compound; symmetry; system; theory; remark; ionization energy [eV]; measured
orthorhombic germanium telluride(0 0 1) surface; Pnma; terminated by Ge over 2 Te, from the bulk band edges; r2SCAN+rVV10; -; 4.41; -
trigonal Ca3Cu2Zn2P4(10-11) surface; P-3m1; terminated by Ca (out of CaP) over Cu, P (out of CaP) and P, from the bulk band edges; r2SCAN; -; 2.29; -
monoclinic LaEr3S6(0 0 1) surface; P21/m; terminated by S over ErS, from the bulk band edges; HSE06; 4f levels left out; 5.63; -
hexagonal zinc sulfide(11-20) surface; -; terminated by ZnS over ZnS, from the bulk band edges; r2SCAN; -; 6.30; ZnS (phase not stated): ionisation energy 7.5 eV (photothreshold)
monoclinic Cu2MgSiTe3S(0 0 1) surface; Cm; terminated by half a plane of Cu over 2 Te, from the bulk band edges; r2SCAN+rVV10; -; 4.72; -
triclinic K2Cu3(SeO3)4(0 1 0) surface; P-1; terminated by K over O, from the bulk band edges; r2SCAN; -; 5.03; -
YMgInTe3; Cmcm; (011) surface, ending in Mg over Te, from the bulk band edges; r2SCAN+rVV10; -; 4.67; -
Dy2Mo2O7; I41/a; (100) surface, ending in half a plane of O over half a plane of DyMo, half a plane of O and DyMoO3, from the bulk band edges; r2SCAN+U; 4f levels left out; 4.23; -
C12H8Hg2I4N6; P-1; (11-1) surface, ending in I (out of HgNI) over Hg (out of HgNI), I, H (out of CH3), CH2 (out of CH3) and 2 C, from the bulk band edges; HSE06; -; 6.41; -
monoclinic SnIrS(0 1 0) surface; P21/c; terminated by Sn over S, from the bulk band edges; HSE06; -; 5.13; -
Ag2CdSnSe2S2; Fmm2; (101) surface, ending in Se2S over 2 Ag, from the bulk band edges; r2SCAN+rVV10; -; 5.74; -
Cs2Mn(SO4)2·6H2O; P21/c; (010) surface, ending in O over OH, from the bulk band edges; HSE06; -; 6.46; -
weberite-type Pr3NbO7(0 0 1) surface; -; terminated by Pr2O3 over 2 O, from the bulk band edges; HSE06; 4f levels left out; 5.16; -
GaAl4Sb5; Imm2; (010) surface, ending in AlSb over AlSb and GaSb, from the bulk band edges; r2SCAN+rVV10; -; 4.97; -
cuspidine-type La4Ga2O9(2 0 -1) surface; -; terminated by GaO2 over La4O5, from the bulk band edges; r2SCAN; -; 5.39; -
MgZn3Se4; P-43m; (110) surface, ending in Zn2Se2 over MgZnSe2, from the bulk band edges; HSE06; -; 6.59; -
triclinic Gd2B4O9(1 0 -1) surface; P-1; terminated by BO over O, from the bulk band edges; r2SCAN; -; 7.51; -
chalcopyrite zinc tin nitride(1 1 0) surface; I-42d; terminated by ZnSnN2 over ZnSnN2, from the bulk band edges; r2SCAN; -; 5.65; -
monoclinic LaTa3O9(0 0 1) surface; C2/m; terminated by 6 O over 3 Ta, from the bulk band edges; r2SCAN; -; 7.47; -
orthorhombic Sr2Si5N8(0 0 1) surface; Pmn21; terminated by Si over Sr, from the bulk band edges; r2SCAN; -; 3.82; -
monoclinic zirconium selenite(0 0 1) surface; P21/c; terminated by Se (out of SeO) over O, O (out of SeO), O, Zr, O, SeO, O, O, SeO and O, from the bulk band edges; HSE06; -; 7.47; -
orthorhombic Sr2Al2O5(1 1 0) surface; Ima2; terminated by half a plane of Al over SrO, from the bulk band edges; r2SCAN; -; 3.89; -
orthorhombic ZnBeTe2(1 0 0) surface; Pmn21; terminated by ZnBeTe2 over ZnBeTe2, from the bulk band edges; HSE06; -; 5.54; -
Ge4Se3S; P-1; (001) surface, ending in Ge over Ge and 2 Se, from the bulk band edges; HSE06; -; 5.01; -